First-principles data

hybrid DFT (HSE06) gives a C atom (bonded to 1 O at 1.36 Å and 2 Si at 1.83 to 1.84 Å; 2.2 Å from the defect's centre; 0.8 Å into the 4H-SiC from the interface) at a Si dangling bond (backed by three C) with added F (charge +1; spin moment 1 μB; at the interface) in a stack of SiO2 on (11-20) 4H-SiC (remark: one small model of the interface; includes a wider rearrangement of the stack) a ground-state intrinsic atomic orbital (IAO) charge on the carbon atom of -0.43 e.